Simulation summary

1. monoclinic Pb2SnCdTe4 [C2/m, #12], at the lattice parameters of Pb2SnZnTe4: PBEsol mean nearest-neighbour distance 3.048 Å, avg. NN distance at the Cd site (6 neighbors) 2.998 Å